GGA-PBE gives Sr2ZrRuO6 (I4/m) (-0.8% biaxial strain in the (100) plane) a density of states within about 0.2 eV of the Fermi energy of 0.269 states/eV per atom, a spin polarization P close to the Fermi level of -98.97 %, a largest atomic spin magnetic moment of 1.084 Bohr magnetons, an energy difference ΔE with respect to the unstrained lattice of 1.639 meV atom⁻¹ and a mean in-plane stress (negative in compression) of -2.444 GPa.
SevenNet-l3i5 (machine-learned potential) gives W₃ReO₁₂ (P4/mmm, #123) (remark: without LO-TO splitting) a maximum zone-center phonon frequency (no LO-TO splitting) of 976 cm-1.
HSE predicts that CdHgSeTe (P3m1, #156) (-0.5% uniaxial strain along [0001]) has a computed Eg^dir of 0.257 eV.
PET-OMat-S (machine-learned potential) gives CdCu₃O₄ (Pm3̄m, #221) (remark: without LO-TO splitting) a maximum zone-center phonon frequency (no LO-TO splitting) of 536 cm-1.
SCAN gives PbCdSSe (P3m1, #156) (-0.5% uniaxial strain along [11-20]) a reciprocal of the direction-averaged inverse hole effective mass of 0.516 m₀.
GGA-PBE predicts that RuNiAl₂ (P4/mmm, #123) (-3% biaxial strain in the (001) plane) has a volume of 12.5 Å³/atom.
PET-OMAD-S+D3(BJ) (machine-learned potential) gives BiSb₃Se₆ (R3m, #160) a C44 of 38.17 GPa.
PBE+rVV10L gives Nb₄CN₃ (Cm, #8) (remark: doubtful: it includes the strain energy of another functional's geometry) an enthalpy of formation of -1.03 eV per atom.